DFT results

Task: estimate the r2SCAN + one-dimensional multiphonon theory with HSE06 coupling result for the (H_i–As_N) defect complex in wurtzite gallium(III) nitride (total spin moment of 1 μB in the 0 charge state and 0 μB in the -1 charge state, with a metastable structure in the 0 charge state) (remark: one charge is never the lowest (negative U); such values missed their lab check badly, and real capture can be far faster).
Answer: direct non-radiative multiphonon capture cross-section for electrons at 300 K, defect initially in charge state 0 3.2e-15 cm²

Task: estimate the HISS + one-dimensional multiphonon theory with HSE06 coupling result for the F_O defect in quartz (silicon dioxide) in No. 154 (overall spin moment 0 μB when the defect charge is +1, 1 μB when it is 0) (remark: one charge is never the lowest (negative U); one vibration describes it poorly; from an extrapolated curve; other routes probably dominate; near or past the s-wave limit, so it only shows fast capture; such values missed their lab check badly, and real capture can be far faster).
Answer: direct non-radiative multiphonon capture cross-section for electrons at 300 K, defect initially in charge state +1 7.9e-17 cm²

Q: What does r2SCAN + one-dimensional multiphonon theory with HSE06 coupling give for a vanadium-on-Ga substitution in indium gallium zinc oxide (InGaZnO4) in No. 10 (cation-ordered structure, total magnetic moment 1 μB for q = +1 and 2 μB for q = 0) (remark: the carrier changes its orbital on the way; one charge would lose its carrier to a band; depends on where the coupling is taken; such values missed their lab check badly, and real capture can be far faster)?
A: The direct non-radiative multiphonon capture cross-section for holes at 300 K, defect initially in charge state 0 is 6.7e-20 cm².

Task: estimate the DD-r2SCAN + one-dimensional multiphonon theory with HSE06 coupling result for the Ag_Ti defect in rutile (titania) (total spin moment of 0 μB in the -1 charge state and 1 μB in the -2 charge state, with a metastable structure in the -2 charge state) (remark: the spin is unsure; a lower electronic state was found; depends on the cell's size; the host also self-traps holes; other routes probably dominate; such values missed their lab check badly, and real capture can be far faster).
Answer: direct non-radiative multiphonon capture cross-section for holes at 300 K, defect initially in charge state -2 1.6e-17 cm²

Task: estimate the HISS + one-dimensional multiphonon theory with HSE06 coupling result for the Ta_i defect in baddeleyite-type hafnium dioxide (overall spin moment 0 μB when the defect charge is +1, 1 μB when it is 0) (remark: a lower electronic state was found; the carrier changes its orbital on the way; from an extrapolated curve; near or past the s-wave limit, so it only shows fast capture; such values missed their lab check badly, and real capture can be far faster).
Answer: direct non-radiative multiphonon capture cross-section for electrons at 300 K, defect initially in charge state +1 2.4e-13 cm²

Q: What does r2SCAN + one-dimensional multiphonon theory with HSE06 coupling give for a vacancy of N in wurtzite AlN in P63mc (net spin 1 μB at charge 0 and 0 μB at charge -1) (remark: the spin is unsure; a lower electronic state was found; such values missed their lab check badly, and real capture can be far faster)?
A: The direct non-radiative multiphonon capture cross-section for electrons at 300 K, defect initially in charge state 0 is 2.9e-16 cm².

Task: estimate the HSE06 + one-dimensional multiphonon theory result for the (Zn_Si–B_Si) defect complex in diamond cubic elemental silicon (overall spin moment 0 μB when the defect charge is -1, 1 μB when it is -2) (remark: the pair isn't bound at some charges; such values missed their lab check badly, and real capture can be far faster).
Answer: direct non-radiative multiphonon capture cross-section for electrons at 300 K, defect initially in charge state -1 2.3e-16 cm², direct non-radiative multiphonon capture cross-section for electrons at 150 K, defect initially in charge state -1 1.1e-16 cm², direct non-radiative multiphonon capture cross-section for electrons at 450 K, defect initially in charge state -1 2.9e-16 cm², Cn (300 K, direct multiphonon capture, defect charge q = -1 before capture) 4.9e-09 cm³/s and local Arrhenius activation energy of the electron-capture cross-section σn at about 300 K, trap charge -1 before capture 0.02 eV

Task: estimate the r2SCAN + one-dimensional multiphonon theory with HSE06 coupling result for the Rh_i defect in alpha-aluminium oxide in No. 167 (overall spin moment 1 μB when the defect charge is 0, 0 μB when it is -1) (remark: one vibration describes it poorly; depends on where the coupling is taken; such values missed their lab check badly, and real capture can be far faster).
Answer: direct non-radiative multiphonon capture cross-section for electrons at 300 K, defect initially in charge state 0 2.6e-14 cm²

Q: What does DD-r2SCAN + one-dimensional multiphonon theory with HSE06 coupling give for the As_O defect in beta-gallia in No. 12 (on O bonded to 3 Ga at 1.91 Å on average, magnetization 0 μB per cell at charge +3 and 1 μB per cell at charge +2, not the lowest-energy form at charge +3) (remark: it has rearranged away from the named sites; a lower electronic state was found; one charge is never the lowest (negative U); the carrier changes its orbital on the way; from an extrapolated curve; near or past the s-wave limit, so it only shows fast capture; such values missed their lab check badly, and real capture can be far faster)?
A: The direct non-radiative multiphonon capture cross-section for electrons at 300 K, defect initially in charge state +3 is 1.2e-13 cm².

Task: estimate the HISS + one-dimensional multiphonon theory with HSE06 coupling result for the Pt_i defect in β-trisilicon tetranitride in No. 176 (overall spin moment 1 μB when the defect charge is +1, 0 μB when it is 0) (remark: the carrier changes its orbital on the way; one vibration describes it poorly; from an extrapolated curve; other routes probably dominate; depends on where the coupling is taken; such values missed their lab check badly, and real capture can be far faster).
Answer: direct non-radiative multiphonon capture cross-section for holes at 300 K, defect initially in charge state 0 4.7e-22 cm²

Task: estimate the HSE06 + one-dimensional multiphonon theory result for the B_i defect in zinc-blende Si0.5Ge0.5 in No. 216 (atomically ordered alloy, net magnetization 1 μB/cell (q = 0), 0 μB/cell (q = -1), metastable structure at q = -1) (remark: one charge is never the lowest (negative U); a lower electronic state was found; such values missed their lab check badly, and real capture can be far faster).
Answer: direct non-radiative multiphonon capture cross-section for electrons at 300 K, defect initially in charge state 0 1.9e-14 cm², direct non-radiative multiphonon capture cross-section for electrons at 150 K, defect initially in charge state 0 2.5e-14 cm², direct non-radiative multiphonon capture cross-section for electrons at 450 K, defect initially in charge state 0 1.5e-14 cm², Cn (300 K, direct multiphonon capture, defect charge q = 0 before capture) 3.9e-07 cm³/s and local Arrhenius activation energy of the electron-capture cross-section σn at about 300 K, trap charge 0 before capture -0.02 eV

Task: estimate the r2SCAN + one-dimensional multiphonon theory with HSE06 coupling result for the Mg_Hf defect in ordered Hf0.5Zr0.5O2 in No. 7 (total spin moment of 1 μB in the +1 charge state and 0 μB in the 0 charge state, with a metastable structure in the 0 charge state) (remark: the same atoms are lower as another defect; the host also self-traps holes; from an extrapolated curve; such values missed their lab check badly, and real capture can be far faster).
Answer: direct non-radiative multiphonon capture cross-section for holes at 300 K, defect initially in charge state 0 9.5e-18 cm²

Q: What does DD-r2SCAN + one-dimensional multiphonon theory with HSE06 coupling give for a vanadium-on-In substitution in cubic indium sesquioxide (In site with O coordination number 6 and average bond distance 2.19 Å, supercell moment 1 μB for charge +1, 2 μB for charge 0) (remark: the carrier changes its orbital on the way; other routes probably dominate; such values missed their lab check badly, and real capture can be far faster)?
A: The direct non-radiative multiphonon capture cross-section for electrons at 300 K, defect initially in charge state +1 is 1.5e-15 cm².

Task: estimate the DD-r2SCAN + one-dimensional multiphonon theory with HSE06 coupling result for the Ti_i defect in 4H-carborundum (overall spin moment 1 μB when the defect charge is +3, 2 μB when it is +2) (remark: the carrier changes its orbital on the way; from an extrapolated curve; the repulsion is overstated; such values missed their lab check badly, and real capture can be far faster).
Answer: direct non-radiative multiphonon capture cross-section for holes at 300 K, defect initially in charge state +2 7.6e-21 cm²

Q: What does DD-r2SCAN + one-dimensional multiphonon theory with HSE06 coupling give for the Mn_i defect in diamond-cubic germanium (overall spin moment 5 μB when the defect charge is +2, 4 μB when it is +1) (remark: the carrier changes its orbital on the way; from an extrapolated curve; other routes probably dominate; such values missed their lab check badly, and real capture can be far faster)?
A: The direct non-radiative multiphonon capture cross-section for electrons at 300 K, defect initially in charge state +2 is 4e-18 cm².

Q: What does HSE06 + one-dimensional multiphonon theory give for Mn on La's site in hexagonal La2O3 in P-3m1 (net spin 1 μB at charge +3 and 2 μB at charge +2) (remark: the spin is unsure; may be a broken-symmetry spin state; the host also self-traps holes; from an extrapolated curve; such values missed their lab check badly, and real capture can be far faster)?
A: The direct non-radiative multiphonon capture cross-section for holes at 300 K, defect initially in charge state +2 is 1.6e-19 cm², the direct non-radiative multiphonon capture cross-section for holes at 150 K, defect initially in charge state +2 is 5.8e-21 cm², the direct non-radiative multiphonon capture cross-section for holes at 450 K, defect initially in charge state +2 is 7.3e-19 cm², the direct multiphonon hole capture coefficient at 300 K for the defect in charge state +2 is 1.2e-12 cm³/s and the apparent activation energy Eσ for hole capture at charge +2, from the cross-section near 300 K is 0.11 eV.

Task: estimate the r2SCAN + one-dimensional multiphonon theory with HSE06 coupling result for the (H_i–V_O) defect complex in wurtzite zinc(II) oxide (total spin moment of 0 μB in the +3 charge state and 1 μB in the +2 charge state, with a metastable structure in the +3 charge state) (remark: one charge is never the lowest (negative U); the pair isn't bound at some charges; one vibration describes it poorly; from an extrapolated curve; near or past the s-wave limit, so it only shows fast capture; such values missed their lab check badly, and real capture can be far faster).
Answer: direct non-radiative multiphonon capture cross-section for electrons at 300 K, defect initially in charge state +3 2.4e-11 cm²

Q: What does HISS + one-dimensional multiphonon theory with HSE06 coupling give for the Re_Zr defect in monoclinic zirconium oxide in No. 14 (overall spin moment 1 μB when the defect charge is +2, 2 μB when it is +1) (remark: the host also self-traps holes; from an extrapolated curve; such values missed their lab check badly, and real capture can be far faster)?
A: The direct non-radiative multiphonon capture cross-section for holes at 300 K, defect initially in charge state +1 is 1.8e-21 cm².

Q: What does DD-r2SCAN + one-dimensional multiphonon theory with HSE06 coupling give for the (V_As–Si_Ga) defect complex in zinc-blende gallium(III) arsenide in No. 216 (overall spin moment 1 μB when the defect charge is +1, 0 μB when it is 0) (remark: one charge is never the lowest (negative U); from an extrapolated curve; near or past the s-wave limit, so it only shows fast capture; such values missed their lab check badly, and real capture can be far faster)?
A: The direct non-radiative multiphonon capture cross-section for holes at 300 K, defect initially in charge state 0 is 6.5e-14 cm².

Q: What does r2SCAN + one-dimensional multiphonon theory with HSE06 coupling give for the S_O defect in rock-salt magnesia (overall spin moment 0 μB when the defect charge is +2, 1 μB when it is +1) (remark: the spin is unsure; one charge would lose its carrier to a band; one vibration describes it poorly; other routes probably dominate; such values missed their lab check badly, and real capture can be far faster)?
A: The direct non-radiative multiphonon capture cross-section for electrons at 300 K, defect initially in charge state +2 is 9.2e-22 cm².

Q: What does HSE06 + one-dimensional multiphonon theory give for the Hf_C defect in cubic diamond (carbon) (overall spin moment 0 μB when the defect charge is 0, 1 μB when it is -1) (remark: such values missed their lab check badly, and real capture can be far faster)?
A: The direct non-radiative multiphonon capture cross-section for electrons at 300 K, defect initially in charge state 0 is 2.7e-16 cm², the direct non-radiative multiphonon capture cross-section for electrons at 150 K, defect initially in charge state 0 is 3.1e-17 cm², the direct non-radiative multiphonon capture cross-section for electrons at 450 K, defect initially in charge state 0 is 4.3e-16 cm², the Cn (300 K, direct multiphonon capture, defect charge q = 0 before capture) is 4.5e-09 cm³/s and the local Arrhenius activation energy of the electron-capture cross-section σn at about 300 K, trap charge 0 before capture is 0.05 eV.